Simulation summary

dicobalt hexacarbonyl tert-butylacetylene adsorbed on Si(110), with one H on each top Si atom, coverage 0.60 per nm², intact by RPBE-D3//r2SCAN+rVV10 (remark: not checked against measurements) => electronic adsorption energy ΔE_ads, exothermic negative -0.63 eV
gaseous PtOBr, name: bromooxoplatinum by B2GP-PLYP-D3(BJ)//ωB97X-D3(BJ) (remark: not checked against measurements; a ground state's spin is unsure) => ionization energy without geometry relaxation 10.40 eV, ionization energy (adiabatic) 10.07 eV, vertical electron affinity EA_v 3.07 eV, electron affinity E(optimized neutral) − E(optimized anion) 3.73 eV
gas-phase ion-pair formation e⁻ + Sn(O)Me → SnMe⁺ + O⁻ + e⁻ by PBE0-D3(BJ)//ωB97X-D3(BJ) (remark: not checked against measurements) => 0 K thermochemical threshold energy 9.06 eV
F at the Mo(110)/TaN(0001) coincidence interface with N-terminated WC-type TaN, one solute atom per 1.05 nm², matched at 15:14 surface cells, rotated by 0.4°, TaN strained by 1.4% and -0.7% by r2SCAN (remark: this method missed its lab check; an idealized interface, with no sites tried inside the TaN; the fracture surfaces are metastable; the host has moments that may be an artifact) => Δ(2γ_int) per solute atom in the Rice-Wang model, solute on the Mo fracture surface (negative = embrittling) -3.70 eV, ΔW_sep (solute on the Mo fracture surface) -0.56 J m-2
the gas-phase dissociation MoCp(NH2)2 → MoCp(NH2) + NH2 by PBE0-D3(BJ)//ωB97X-D3(BJ) (remark: not checked against measurements; a ground state's spin is unsure) => ΔE_diss(0 K) 3.13 eV
fluorinated monoclinic HfO2(001), with 7.6 bridging F per nm², recoil ejection of F from the surface, kick along the outward normal to the F atom, which has 2 F-Hf bonds to the surface and is outermost, 1.06 nm² cell at 0 K, one trajectory after a recoil of 8.735 eV by r2SCAN molecular dynamics (remark: the fragment may still share charge with the slab where its flight was stopped) => potential energy change ΔV at 5.84 fs along the trajectory 1.08 eV, potential energy change ΔV at 12.28 fs along the trajectory 2.78 eV, potential energy change ΔV at 18.36 fs along the trajectory 3.95 eV, potential energy change ΔV at 26.66 fs along the trajectory 4.99 eV, potential energy change ΔV at 36.08 fs along the trajectory 5.69 eV, potential energy change ΔV at 44.72 fs along the trajectory 6.02 eV
GaAl7N8 [Cm, monoclinic], H(i) defect, an ordered alloy by r2SCAN => nearest-neighbour H–N distance, charge state +1 1.02 Å, nearest-neighbour H–Al distance, charge state -1 1.74 Å
amorphous SiO2 with 4.1 OH/nm², reaction C2F3O2* + H* → CF3COOH at a full inhibitor layer of CF3COOH (bound by CF3COOH + OH* → C2O2F3* + H2O; 3.4 per nm²), 1.45 nm² cell by transition-state theory on rev-vdW-DF2//r2SCAN+rVV10 (remark: r2SCAN+rVV10 missed its lab check on layers' densities and losses; a lower path may exist; one patch of a glass that a learned potential made; the adsorbed product is no minimum; the products lie above the transition state; the slab has a lower form) => lg(k_rev/s⁻¹), T = 250 °C 12.8